First-principles data

Formula, Space group, Case, Method, Result
trigonal GeSi5, No. 156, at 2 GPa, PET-MAD-S 1.6 (machine-learned potential), volume 20.1 Å³/atom
tetragonal ordered CdS0.5Se0.5, No. 123, -0.8% uniaxial strain along [001], DFT (PBEsol), "energy relative to the unstrained cell 0.555 meV/atom; uniaxial stress, positive in tension -0.842 GPa"